At the vdW-DF3-opt2 level, pilsenite (Bi4Te3) (space group R-3m) shows an energy of formation of -0.17 eV per atom.

At the r2SCAN meta-GGA level, the tin niobium selenide SnNb5Se8 (space group No. 12) shows an energy of formation of -0.85 eV per atom.

According to DFT (PBEsol), the nickel ruthenium selenide NiRuSe4 (space group No. 14) has an energy of formation of -0.36 eV per atom.

At the r²SCAN+rVV10 level, antiperovskite La3AlN shows an energy of formation of -0.91 eV per atom.